Computed values

formula; symmetry; case; functional; remark; result
Ga6O14Sr5; P21/c; point defect V_Ga, 4e site, x = 0.39, y = 0.06, z = 0.21, in the growth limit that most favours the defect; r²SCAN with HSE06 band edges; further charges may be stable; "charge-state +3 formation energy (EF at the VB maximum) 1.35 eV; charge-state +2 formation energy (EF at the VB maximum) 1.74 eV; charge-state +1 formation energy (EF at the VB maximum) 2.57 eV; charge-state 0 formation energy (EF at the VB maximum) 4.16 eV; charge-state -1 formation energy (EF at the VB maximum) 5.68 eV; charge-state -2 formation energy (EF at the VB maximum) 8.19 eV"
BaZr4(PO4)6; R-3; Tm on Ba's site, in the growth that favours it most; r²SCAN with HSE06 band edges; -; "charge-state +1 formation energy (EF at the VB maximum) -1.58 eV; charge-state 0 formation energy (EF at the VB maximum) 3.79 eV; charge-state -1 formation energy (EF at the VB maximum) 9.71 eV"